Calculated properties

Formula, Space group, System, Method, Remark, Result
gadolinium copper oxide Gd₃CuO₆, "P1̄, triclinic", -, PBEsol, -, lowest zone-centre optic mode frequency (negative when imaginary) 69.63 cm^-1
yttrium scandium indium nitride YSc₂InN, "P4/mmm, tetragonal", -, HSE06, -, lowest zone-centre optic mode frequency (negative when imaginary) 113.8 cm^-1
Pd-Al compound Pd₃Al, "Pm3̄m, cubic", -, HSE06, -, lowest zone-centre optic mode frequency (negative when imaginary) 119.3 cm^-1
Ti4NbCo3, P4/mmm, -, r2SCAN, "doubtful: the cells may be in different spin or electronic states, so their differences needn't come from the stated change", lowest zone-centre optic mode frequency (negative when imaginary) 90.78 cm^-1
Li₅HF₄, "R3̄m, rhombohedral", -, r2SCAN, -, lowest zone-centre optic mode frequency (negative when imaginary) 114.0 cm^-1; mean electronic dielectric constant ε∞ 2.236; directionally averaged long-wavelength refractive index 1.495; birefringence n∥ − n⊥ relative to the optic axis -0.040
sodium terbium oxide NaTbO₂, "I4₁/amd, tetragonal", +0.5% biaxial strain in the (001) plane, PBEsol, -, lowest zone-centre optic mode frequency (negative when imaginary) 83.38 cm^-1
Zr-Ni-In compound Zr₂NiIn, "P4/mmm, tetragonal", -, HISS, -, lowest zone-centre optic mode frequency (negative when imaginary) 86.01 cm^-1
InGa₂BPN₃, "Cm, monoclinic", -, PBEsol, -, lowest zone-centre optic mode frequency (negative when imaginary) -465.2 cm^-1
magnesium zinc indium oxide MgZnIn₄O₈, "F4̄3m, cubic", -2.25% uniaxial strain along [111], r2SCAN, -, "lowest zone-centre optic mode frequency (negative when imaginary) 79.52 cm^-1; mean phonon thermal conductivity κph at a temperature of 300 K 18.89 W/(m·K); κph(300 K) perpendicular to the c axis 18.91 W/(m·K); c-axis lattice thermal conductivity at 300 K 18.84 W/(m·K); mean phonon thermal conductivity κph at 300 K, excluding phonon-isotope scattering 19.00 W/(m·K)"
SnPdTe₃S, "Cm, monoclinic", -, r2SCAN+D3(BJ), doubtful, lowest zone-centre optic mode frequency (negative when imaginary) 35.19 cm^-1
Mg₅OSe₄, "I4̄m2, tetragonal", -, PBEsol, -, lowest zone-centre optic mode frequency (negative when imaginary) 43.49 cm^-1; mean electronic dielectric constant ε∞ 4.861; directionally averaged long-wavelength refractive index 2.205; birefringence n∥ − n⊥ relative to the optic axis 0.073
strontium gallium scandium sulfide SrGaScS₄, "P4/nbm, tetragonal", -, r2SCAN, -, lowest zone-centre optic mode frequency (negative when imaginary) 48.82 cm^-1; mean electronic dielectric constant ε∞ 4.917; directionally averaged long-wavelength refractive index 2.217; birefringence n∥ − n⊥ relative to the optic axis 0.192
Cd4TaNbN6, C2, -, PET-OMat-S (machine-learned potential), -, lowest zone-centre optic mode frequency (negative when imaginary) 54.91 cm^-1
rubidium gold telluride RbAu₃Te₂, "P3̄m1, trigonal", -, HSE06, -, lowest zone-centre optic mode frequency (negative when imaginary) 17.49 cm^-1
Mg2Cd2HgSeTe4, Cm, "-3% biaxial strain in the (010) plane, other dimensions held", PBEsol, -, lowest zone-centre optic mode frequency (negative when imaginary) 17.70 cm^-1
cobalt palladium arsenide CoPdAs, "F4̄3m, cubic", -, PBEsol, -, lowest zone-centre optic mode frequency (negative when imaginary) 201.0 cm^-1
titanium nitride Ti₂N, "P3̄m1, trigonal", +3.6% shear strain between [11-20] and [1-100], r2SCAN, -, lowest zone-centre optic mode frequency (negative when imaginary) 195.7 cm^-1
InAl₄As₄Sb, "I4̄m2, tetragonal", -, PBEsol, -, lowest zone-centre optic mode frequency (negative when imaginary) 50.78 cm^-1
Ba-Sr-Zn compound BaSr₃Zn₂, "P4mm, tetragonal", +1% uniaxial strain along [001], HSE06, -, lowest zone-centre optic mode frequency (negative when imaginary) 29.34 cm^-1
Hf-Ti-Rh compound Hf₃TiRh₂, "P4mm, tetragonal", "-2.25% biaxial strain in the (001) plane, other dimensions held", PET-OMAD-S (machine-learned potential), -, lowest zone-centre optic mode frequency (negative when imaginary) 71.89 cm^-1
SbO2, C2/m, -, rVV10, -, lowest zone-centre optic mode frequency (negative when imaginary) -27.85 cm^-1
barium zirconium tin oxide Ba₂ZrSnO₆, "Fm3̄m, cubic", -, r2SCAN, doubtful: two programs disagree under PBEsol, lowest zone-centre optic mode frequency (negative when imaginary) 82.47 cm^-1
NbRh3, Pm-3m, -1% biaxial strain in the (111) plane, r2SCAN, -, lowest zone-centre optic mode frequency (negative when imaginary) 145.5 cm^-1
Ba4SiGeO8, Pmn21, -, r2SCAN, -, lowest zone-centre optic mode frequency (negative when imaginary) 33.12 cm^-1
K₂Cd₂OSe₂, "C2/m, monoclinic", -, HSE06, -, lowest zone-centre optic mode frequency (negative when imaginary) 63.19 cm^-1
Ti8CN, Fm-3m, -, SevenNet-l3i5 (machine-learned potential), -, lowest zone-centre optic mode frequency (negative when imaginary) 89.54 cm^-1
ZrFeRhGa, F-43m, -, PBEsol, -, lowest zone-centre optic mode frequency (negative when imaginary) 192.3 cm^-1
La6SbAs3Se2, C2, on the lattice of Y6SbAs3Se2, PET-OMAD-S (machine-learned potential), -, lowest zone-centre optic mode frequency (negative when imaginary) 46.16 cm^-1
Hf-Rh-Fe compound HfRh₂Fe, "P4/mmm, tetragonal", -, HSE12, not the ground state; doubtful: the cell isn't fully relaxed, lowest zone-centre optic mode frequency (negative when imaginary) 132.3 cm^-1
Rb2PbSb2, Ibam, -, r2SCAN, -, lowest zone-centre optic mode frequency (negative when imaginary) 33.68 cm^-1
vanadium telluride VTe₂, "P6₃mc, hexagonal", -, rVV10, -, lowest zone-centre optic mode frequency (negative when imaginary) 22.75 cm^-1
RbBa₂O₆At, "R3̄, rhombohedral", -, PBEsol, -, lowest zone-centre optic mode frequency (negative when imaginary) 70.41 cm^-1; mean electronic dielectric constant ε∞ 3.855; directionally averaged long-wavelength refractive index 1.964; birefringence n∥ − n⊥ relative to the optic axis -0.002